First-principles data

With DFT-PBEsol, we obtain for the Ir1 O6 Pd2(110) surface (space group P4_2/mnm, #136) a surface energy of 1.0 J/m2.
With DFT (r2SCAN), we obtain for the Cu8 P12 Ti7 W1(110) surface (space group Pm, #6) a surface energy of 1.0 J/m2.
With DFT (r2SCAN), we obtain for the Bi1 Nb1 O5(111) surface (space group Cc, #9) (remark: may be polar) a surface energy of 0.7 J/m2.
With DFT (r2SCAN), we obtain for the Al4 Mg1 Pt3(0001) surface (space group R-3m, #166) a surface energy of 1.3 J/m2.
With r²SCAN+U, we obtain for the Cr1 F6 Li1(11-1) surface (space group R-3, #148) a surface energy of 0.2 J/m2.
With DFT (r2SCAN), we obtain for the Pd3 Te1(001) surface (space group I4/mmm, #139) a surface energy of 0.1 J/m2.
With DFT (r2SCAN), we obtain for the Cu1 Ni1 Zn2(221) surface (space group P4/mmm, #123) (no spin) a surface energy of 1.6 J/m2.
With DFT (r2SCAN), we obtain for the In1 Pt1 Sn1(110) surface (space group F-43m, #216) a surface energy of 0.9 J/m2.
Calculations on the Cu1 O4 Tm1 Zn2(10-10) surface (space group P-3m1, #164) with DFT (r2SCAN) yield a surface energy of 1.0 J/m2.
Calculations on the Hg1 In1 S6 Sc1 Sn1(101) surface (space group I4_1md, #109) with r²SCAN+rVV10 yield a surface energy of 0.6 J/m2.
With DFT (r2SCAN), we obtain for the Cl1 N1 Zn2(010) surface (space group Pna2_1, #33) a surface energy of 0.8 J/m2.
Calculations on the Cu3 In1 O6 Sc2(11-20) surface (space group P6_3/mcm, #193) with DFT (r2SCAN) yield a surface energy of 0.9 J/m2.
Calculations on the As2 Cs3 Er1(010) surface (space group Ibam, #72) with DFT (r2SCAN) yield a surface energy of 0.1 J/m2.
Calculations on the Fe3 Ga3 Mn2(001) surface (space group Pmmm, #47) with DFT (r2SCAN) yield a surface energy of 1.3 J/m2.
With DFT (r2SCAN), we obtain for the (10-11) surface of Ba3Sr3Sc2Ir2O12 (space group R32) (remark: may be polar) a surface energy of 1.3 J/m2.
With DFT (r2SCAN), we obtain for the Pd5 Tl3(012) surface (space group Pmma, #51) a surface energy of 1.0 J/m2.